Calculated properties

With DFT-PBEsol, we obtain for IrCu<sub>2</sub> [C2/m] an elastic Debye temperature of 320.0 K.

With DFT-PBEsol, we obtain for WRuCu<sub>2</sub> [I4/mmm] an elastic Debye temperature of 342.8 K.

With HSEsol+SOC, we obtain for ordered CsLi<sub>2</sub>As<sub>0.5</sub>Sb<sub>0.5</sub> [Pmm2] an elastic Debye temperature of 193.9 K.

With DFT-PBEsol, we obtain for Cs<sub>4</sub>SiCN<sub>4</sub> [C2/m] an elastic Debye temperature of 152.3 K.

With DFT-PBEsol, we obtain for Ba2AuSb [P4/mmm] an elastic Debye temperature of 165.2 K.

With DFT-PBEsol, we obtain for TaMoW8 [P-1] an elastic Debye temperature of 376.4 K.

Calculations on BAl<sub>4</sub>As<sub>4</sub>Sb [Imm2] with PET-OMAD-S (machine-learned potential) yield an elastic Debye temperature of 353.9 K.

With DFT-PBEsol, we obtain for ordered Al<sub>0.5</sub>In<sub>0.25</sub>Ga<sub>0.25</sub>As<sub>0.25</sub>Sb<sub>0.75</sub> [Amm2] an elastic Debye temperature of 253.4 K.

With DFT-PBEsol, we obtain for FrKBr<sub>2</sub> [R-3m] an elastic Debye temperature of 118.0 K.

With optPBE-vdW, we obtain for tetragonal Zn₂AsBr [I-42d] an elastic Debye temperature of 188.3 K.

Calculations on CdZn<sub>2</sub>SeTe<sub>2</sub> [P2] with DFT-PBEsol yield an elastic Debye temperature of 225.3 K.

With vdW-DF-cx, we obtain for Cu<sub>2</sub>ZnBr<sub>4</sub> [I-42m] an elastic Debye temperature of 151.5 K.